| formula | space group | method | result |
|---|---|---|---|
| V4MnRu3 | P4/mmm | DFT (r2SCAN) | interband ε2 (0.5 eV) 74; interband ε2 (0.75 eV) 39; interband ε2 (1 eV) 31; interband ε2 (1.25 eV) 32; interband ε2 (1.5 eV) 29; interband ε2 (2 eV) 31 |
| Sc6SnTe5 | C2/m | r2SCAN+rVV10 | interband ε2 (3 eV) 6.1; interband ε2 (5 eV) 8.6 |